Formula & Space group & Case & Functional & Largest atomic spin magnetic moment [Bohr magnetons] \\
\hline
cubic Ni$_2$TiO$_4$ & Fd$\bar{3}$m & - & PBEsol & 1.497 \\
rhombohedral MnBi$_2$Te$_4$ & R$\bar{3}$m & atomically thin sheet, 1L & revTPSS & 4.193 \\
monoclinic Ge$_6$Si & C2/m & neutral Ge vacancy (VGe) (site 2 of 6), 42-atom supercell & PBE0 & 0.112 \\
trigonal Ga$_2$PAs & P3m1 & neutral interstitial As (As$_{\mathrm{i}}$), 36-atom supercell & HSE03 & 0.190 \\